CdSn<sub>5</sub>O<sub>6</sub> (space group Cm), at 10 gigapascals
functional: PBE+D3(BJ)
V/N: 14.7 Å³ per atom

Li<sub>2</sub>CdPb (space group Fm-3m)
functional: PET-MAD-S 1.6 (machine-learned potential)
ΔE<sub>f</sub>: -0.31 eV/atom

PdAu (space group R-3m)
functional: PET-MAD-S 1.6 (machine-learned potential)
V/N: 16.3 Å³ per atom

MnIn<sub>2</sub>TiO<sub>6</sub> (space group P-6m2), uniaxial [11-20] strain of -3%, laterally clamped
functional: revPBE
highest spin moment of any atom: 3.284 μ_B